| Crystal | Space group | System | Functional | Remark | Result |
|---|---|---|---|---|---|
| Ni$_{5}$GeAs$_{2}$ | - | (001) film, about 11 Å thick (on the ordered crystal's own axes), with P for the outermost As | HSE12s+SOC | - | work function 5.5 eV |
| V$_{2}$Sn$_{3}$S$_{10}$ | C2/m | - | HSE03 | - | computed band gap 0.0 eV |
| CuTiZrS4 | Imma | neutral Cu vacancy, 28-atom cell | r2SCAN+D3(BJ)-ATM | - | density of states within about 0.4 eV of the Fermi level 0.433 states/eV per atom |
| GaAl4AsSb4 | R3m | - | r2SCAN+D3(BJ) | doubtful: it includes the strain energy of another functional's geometry | formation energy -0.2 eV/atom |
| Al$_{3}$NP$_{2}$ | Imm2 | - | HSE03 | - | computed widest gap near the Fermi level 0.882 eV; computed gap between filled and empty levels 0.882 eV |
| coesite (SiO$_{2}$) | C2/c | Li on the Si site (site 1 of 2), 1 in 8 | DD-r2SCANH | - | computed gap between filled and empty levels 4.279 eV; net spin moment of the cell 3 μB; largest spin moment on one atom 0.760 μB |
| Sr$_{2}$MgRhO$_{6}$ | I4/m | neutral O vacancy (4-fold site), 30-atom cell | DFT-PBEsol | not the ground state | density of states within about 0.4 eV of the Fermi level 0.450 states/eV per atom; spin polarisation near the Fermi level -23.40 %; net spin moment of the cell 6.424 μB; largest spin moment on one atom 0.940 μB |
| SnGe$_{8}$C | Cm | neutral Ge self-interstitial, 30-atom cell | DFT-PBEsol | - | density of states within about 0.4 eV of the Fermi level 0.207 states/eV per atom |